Calculated properties

According to TASK, a stack of SiO2 on the polar faces of GaN (interface 2, the N face, (000-1), of GaN against SiO2) (remark: one small model of the interface; the same calculation in HSE06 missed its lab check) has a ΔEV = EV(GaN) − EV(a-SiO2) of 0.89 eV and a CB offset for electrons in GaN at the barrier of amorphous SiO2, EC(a-SiO2) − EC(GaN) of 4.50 eV. At the binary-encounter-Bethe (BEB) theory on Hartree-Fock orbitals with an ωB97M-V threshold level, gaseous BF3(thf) (name: trifluoro(tetrahydrofuran)boron) (remark: not checked against measurements) shows an electron-impact ionization rate constant (Maxwellian EEDF, Te = 2 eV) of 6.7e-17 m³/s, an electron-impact ionization rate constant (Maxwellian EEDF, Te = 3 eV) of 8.9e-16 m³/s, an electron-impact ionization rate constant (Maxwellian EEDF, Te = 5 eV) of 8.9e-15 m³/s and an electron-impact ionization rate constant (Maxwellian EEDF, Te = 10 eV) of 6.6e-14 m³/s. According to r²SCAN, an In atom (bonded to 6 O; 2.54 Å from the defect) at interstitial H (charge +1; as a hydroxyl; nearest metals Zn at 2.2 Å, In at 2.5 Å, In at 2.6 Å, Ga at 2.6 Å and In at 2.7 Å) in glassy InGaZnO4 (remark: not checked against measurements; a learned potential made the glass; without the cell's charged background, about 0.2 eV higher per unit of positive charge; with the core hole its sign may differ) has an initial-state In 1s core-level binding energy shift relative to the In average in the defect-free film of 0.07 eV and an initial-state In 1s core-level shift (CLS) from the same atom's binding energy in the pristine structure of 0.04 eV. According to HSE06-D3(BJ)//r²SCAN+rVV10, the reaction O-H* + Mo(PhEt)2 → O-Mo(PhEt)(PhEt·H)* (Mo(PhEt)2 = bis(ethylbenzene)molybdenum) at a full inhibitor layer of (dimethylamino)trimethylsilane (bound by SiMe3(NMe2) + H* → SiC3H9* + C2H7N; 2.8 per nm²), less one molecule per cell, on OH-terminated amorphous SiO2 (4.1 OH nm⁻²) (in-plane cell area 1.45 nm²) (remark: not checked against measurements; a spectator ligand has slipped on or left its metal; from a constrained structure, not a true saddle; one patch of a glass that a learned potential made; the slab has a lower form) has an ETS − E(separated reactants) of 1.74 eV, a reaction barrier from the adsorbed state of 2.68 eV and a transition-state destabilization by the inhibitor (positive if raised), inhibited minus uninhibited surface at their respective best sites of 1.83 eV.